According to ωB97X-D3(BJ), the gas-phase proton-transfer reaction PtCl₂(CO)₂ + PH₃ → Pt(PH₂)Cl(CO)₂ + HCl has a Pt-Cl distance (reacting bond in the first reactant) of 2.28 Å, a Pt-Cl Mayer bond order (reacting bond in the first reactant) of 0.81, a Hirshfeld charge on the Pt in the first reactant of 0.33 e, a H-P distance (reacting bond in the second reactant) of 1.42 Å and a H-P Mayer bond order (reacting bond in the second reactant) of 0.98.